DFT results

r2SCAN meta-GGA predicts that monoclinic Li7BiSe2 in C2/m has a net magnetic moment μ of 0.00 Bohr magnetons per atom. r2SCAN meta-GGA predicts that Sc4Ir3Hg2 in Cmmm has a net magnetic moment μ of 0.00 Bohr magnetons per atom. r²SCAN+rVV10 gives nitronium nitrate (N2O5) a net magnetic moment μ of 0.00 Bohr magnetons per atom. r²SCAN+rVV10 predicts that hexagonal CuTaW3Se2S6 in P63mc has a net magnetic moment μ of 0.00 Bohr magnetons per atom. r2SCAN meta-GGA gives monoclinic Nd2AlN3 in C2/c (remark: 4f moments left out) a net magnetic moment μ of 0.00 Bohr magnetons per atom. r2SCAN meta-GGA gives tetragonal Cu2HgO4 in I41/a a net magnetic moment μ of 0.00 Bohr magnetons per atom. r2SCAN meta-GGA gives Mn3FeSi4 in R3 a net magnetic moment μ of 0.90 Bohr magnetons per atom. r2SCAN meta-GGA predicts that cubic TaIr7 in Fm-3m has a net magnetic moment μ of 0.00 Bohr magnetons per atom. r2SCAN meta-GGA gives rhombohedral Ac2MgGeO6 in R-3 a net magnetic moment μ of 0.00 Bohr magnetons per atom. r2SCAN meta-GGA predicts that monoclinic Sr2Ca3O(O2)4 in C2/m has a net magnetic moment μ of 0.00 Bohr magnetons per atom. r2SCAN meta-GGA gives cubic PtCu3Be4 in Im-3m a net magnetic moment μ of 0.00 Bohr magnetons per atom. r2SCAN meta-GGA predicts that rhombohedral Cu3HfTa3O12 in R3c has a net magnetic moment μ of 0.11 Bohr magnetons per atom. r2SCAN meta-GGA predicts that trigonal Hf4AsN4Te in P-3m1 has a net magnetic moment μ of 0.00 Bohr magnetons per atom. r²SCAN+D4 predicts that monoclinic GaAlIr2Te8 in Cm has a net magnetic moment μ of 0.00 Bohr magnetons per atom. r2SCAN meta-GGA gives MgPd2Cu in P4/mmm a net magnetic moment μ of 0.00 Bohr magnetons per atom. HSE06+D3 predicts that CsMg2SbTe in P-3m1 has a net magnetic moment μ of 0.00 Bohr magnetons per atom.